DFT results

With r²SCAN+rVV10, we obtain for the (110) surface of WRu3CoSi5 [P4mm] (4.1 Å film) a surface energy of 1.8 J/m^2.
Calculations on InAuZrTe3 (010) [Cmcm, #63] (7.5-Å-thick slab) with SG4 (remark: doubtful: it includes the strain energy of another functional's geometry) yield a surface energy of 0.1 J/m^2.
With r²SCAN, we obtain for HgSbAs (11-20) [P3m1, #156] (15.8-Å-thick slab) a surface energy of 0.2 J/m^2.
Calculations on Ti4CO (110) [I4_1md, #109] (7.4-Å-thick slab) with SOGGA (remark: doubtful: it includes the strain energy of another functional's geometry) yield a surface energy of 3.0 J/m^2.
With DFT-LDA, we obtain for SrGeTeO6 (11-20) [P312, #149] (5.1-Å-thick slab) (remark: doubtful: it includes the strain energy of another functional's geometry) a surface energy of 1.3 J/m^2.
With SevenNet-0 (machine-learned potential), we obtain for the (010) surface of Sc4S5Se [C2/m] (5.5 Å film) a surface energy of 0.8 J/m^2.
Calculations on the (100) surface of Mn4Co3Ni [I4/mmm] (10.0 Å film) with r²SCAN yield a surface energy of 2.4 J/m^2.
Calculations on VMoP2 (10-10) [P-3m1, #164] (10.9-Å-thick slab) with r²SCAN yield a surface energy of 1.7 J/m^2.
Calculations on CaMgAuAl (001) [C2/m, #12] (15.1-Å-thick slab) with r²SCAN yield a surface energy of 1.0 J/m^2.
With rev-vdW-DF2, we obtain for YNiGa (010) [Pnma, #62] (6.4-Å-thick slab) (remark: doubtful: it includes the strain energy of another functional's geometry) a surface energy of 1.6 J/m^2.
With DFT-LDA, we obtain for Sc3Se (001) [Cmcm, #63] (12.7-Å-thick slab) (remark: doubtful: it includes the strain energy of another functional's geometry) a surface energy of 1.6 J/m^2.
Calculations on Hf2Mo3Si4 (100) [P2_1/c, #14] (12.5-Å-thick slab) with r²SCAN+SOC yield a surface energy of 2.0 J/m^2.
With HSE, we obtain for La3P2S (11-20) [P-3m1, #164] (6.3-Å-thick slab) (remark: doubtful: it includes the strain energy of another functional's geometry) a surface energy of 1.3 J/m^2.
Calculations on LaAu3Al3 (010) [Pmmn, #59] (10.6-Å-thick slab) with GGA-PBEsol yield a surface energy of 1.4 J/m^2.
Calculations on Pb3S2Se (010) [P2_1/m, #11] (8.4-Å-thick slab) with LAK (remark: doubtful: it includes the strain energy of another functional's geometry) yield a surface energy of 0.3 J/m^2.
Calculations on Ti4NbCN4 (110) [I4/mmm, #139] (8.5-Å-thick slab) with PET-OMAD-S (machine-learned potential) yield a surface energy of 1.3 J/m^2.